Calculated properties

| formula | symmetry | case | method | remark | result |
|---|---|---|---|---|---|
| CuSe3TlZr | #63 | - | r2SCAN | - | phonon MFP at 50% of cumulative κL at 300 K from the Boltzmann transport equation with r2SCAN 3.2 nm; directionally averaged lattice thermal conductivity κl at 300 K for a monoisotopic composition (Peierls–Boltzmann equation, r2SCAN) 1.07 W/(m·K); four-phonon (4ph) share of scattering among the phonons responsible for heat transport at 300 K from the Peierls–Boltzmann equation in r2SCAN 18.1 % |
| Cu5MnPd2 | #55 | - | r2SCAN | - | G-modulus 61 GPa; elastic modulus (E) 161 GPa |
| Mg2P4SiSn | #82 | - | r2SCAN | - | phonon thermal conductivity κph in the direction where it is highest, from the Boltzmann equation with r2SCAN at 300 K 17.06 W/(m·K) |
| Cs5Te3 | #87 | - | r2SCAN | - | volume per atom 50 A^3/atom |
| La5Sn4 | #64 | - | r2SCAN | - | G-modulus 19 GPa; elastic modulus (E) 50 GPa |
| karrooite (magnesium dititanate) | #63 | - | a fit to the RPA's screening (on r²SCAN's bands) | - | inverse screening length 1.39 Å⁻¹ |
| CaF6Zn2 | #162 | - | r2SCAN | - | G-modulus 32 GPa; elastic modulus (E) 84 GPa |
| ZrMo7 | P4/mmm | (211) surface | PBEsol | - | electron work function 3.9 eV |
| S2SeTl | #1 | - | r²SCAN's bands fitted to HSE06's (with spin-orbit coupling) | - | E_CBM − E_VBM of the bands used (HSE06+SOC) 1.25 eV |
| Ga2GeN4Zn | #121 | - | r2SCAN | - | phonon thermal conductivity κph in the direction where it is highest, from the Boltzmann equation with r2SCAN at 300 K 88.60 W/(m·K) |
| CuFeO3 | #148 | - | r²SCAN+U | - | compression modulus 209 GPa |
| N8Zr7 | #2 | - | Meep, on r²SCAN | - | wire-grid extinction ratio (ER) at λ = 365 nm 8.3 dB; wire-grid polarizer transmittance at 365 nm 77 % |
| Li2Cu3Ge | R-3m | - | r2SCAN | - | spin polarization of the current (negative for minority spin) 0.00 %; minimum directional plasma frequency 4.91 eV; max. eigenvalue of the ωp tensor 7.88 eV; resistivity–mean free path product 10.8 10⁻¹⁶ Ω m²; resistivity–mean free path product along the most favorable axis 6.8 10⁻¹⁶ Ω m²; worst-axis ρλ product 15.2 10⁻¹⁶ Ω m² |
| B2Ir3Pr | #191 | - | the free ion's multiplets | - | effective paramagnetic moment μ_eff of the isolated f-electron ion at 300 K 3.6 Bohr magnetons |
| IrMn5 | #65 | - | r²SCAN, for the best-conducting or the mean polarisation | above a zero of ε1 at 0.70 eV that is too damped to count | lowest plasmon energy for the electric field along the most conductive direction or averaged over directions 12.80 eV |
| BiPt2Sc5 | #140 | - | r2SCAN | - | net magnetic moment μ 0.0 μB per atom |